DFT results

CuInSn, (101) film, about 11 Å thick ({111} on the underlying cubic axes), with Au for the outermost In / DFT-PBEsol / vacuum work function: 4.53 eV
RbIn4I5, (100) film, about 11 Å thick ({310} on the underlying cubic axes), with Li for the outermost In / DFT-PBEsol / electron affinity (EA): 2.75 eV
MgScRhPd (F-43m) / PET-MAD-S 1.6 (machine-learned potential) / longitudinal sound speed in the polycrystalline material: 4.886 km s⁻¹ / polycrystalline shear wave velocity: 2.424 km s⁻¹ / θD from elastic constants: 321.1 K
galena (PbS) (Fm-3m), Mg substituting for Pb, 1 in 16 / DFT-r2SCAN / unit cell dimension a: 5.936 Å / average distance from the dopant site to its 6 nearest neighbors: 2.770 Å / relative variation of the volume per atom: -1.913 %
ordered Ba0.5Ca0.5Ni2Ge (P-6m2), (11-20)-oriented surface, 10.2 Å film / BLYP (remark: doubtful) / near-Fermi-level density of states (DOS, window half-width ≈ 0.2 eV): 0.670 states/eV per atom
ordered Ga0.5In0.5P0.75As0.25 (Cmm2) / DFT-PBEsol / volume: 23.3 Å³ per atom
NaAcPb2SeS3 (Imm2) / DFT-HSE06 / ΔHf: -1.25 eV/atom
MgIr4Zn2Ga (P4/mmm), Pb substituting for Ga, 1 in 4 / GAM / near-Fermi-level density of states (DOS, window half-width ≈ 0.4 eV): 0.536 states/eV per atom
BaSn3O4 (P-62c), Bi at the Sn position, 1 in 12 / DFT (LDA) (remark: doubtful) / total spin moment per cell: 0.004 Bohr magnetons / largest atomic spin magnetic moment: 0.000 Bohr magnetons
Yb4Os7Ge6 (Im-3m) / DFT-PBEsol / near-Fermi-level density of states (DOS, window half-width ≈ 0.4 eV): 1.915 states/eV per atom
Pd5CuAs (P4/mmm), Al substituting for As, 1 in 4 / BEEF-vdW / near-Fermi-level density of states (DOS, window half-width ≈ 0.4 eV): 0.626 states/eV per atom
AgVO3 (C2/c), Ta substituting for V, 1 in 8 / DFT-r2SCAN / substitution energy E_sub: -0.95 eV
Ag11CuSn3Sb (Pmm2), neutral native Ag interstitial, 32-atom cell / DFT-r2SCAN / near-Fermi-level density of states (DOS, window half-width ≈ 0.4 eV): 0.241 states/eV per atom
MgAg2TiS4 (I-4), (100)-oriented surface, 11.3 Å film / DFT-HSE06 / computed band gap Eg: 2.31 eV
CePd2Si2 (I4/mmm) / DFT-HSE06 / magnetic moment per atom: 0.20 μ_B/atom
ScTaRuFe (F-43m), (110)-oriented surface, 4.4 Å film / PET-OMat-S (machine-learned potential) / surface energy σ: 1.89 J m⁻²
Zr4V2C3N3 (P3m1) / DFT-r2SCAN (remark: doubtful) / near-Fermi-level density of states (DOS, window half-width ≈ 0.4 eV): 0.406 states/eV per atom / spin polarisation near the Fermi level: 16.77 % / largest atomic spin magnetic moment: 1.585 Bohr magnetons
TiMo8 (C2/m) / EAM (force field) (remark: without LO-TO splitting) / ω_max(Γ): 291 1/cm
YTi6Sn4 (R-3m) / DFT-PBEsol (remark: without LO-TO splitting) / ω_max(Γ): 256 1/cm
Sc6Se5S (C2/m), neutral Sc on the Se site (site 2 of 3), 36-atom cell, from the pure elements / DFT-PBEsol / ΔEf: 5.72 eV
ScAg2Zn (Cmcm) / DFT (LDA) (remark: doubtful: it includes the strain energy of another functional's geometry) / ΔHf: -0.22 eV/atom
SrLa7 (Immm), (100)-oriented surface, 9.2 Å film / r²SCAN+SOC (remark: doubtful: it includes the strain energy of another functional's geometry) / surface energy σ: 0.76 J m⁻²
Zr4RhGa (I422), neutral Rh on the Zr site, 24-atom cell / DFT-PBEsol / near-Fermi-level density of states (DOS, window half-width ≈ 0.4 eV): 1.029 states/eV per atom
KFeMo2O8 (P-3m1), (10-10)-oriented surface, 9.8 Å film / DFT-r2SCAN / surface energy σ: 1.81 J m⁻²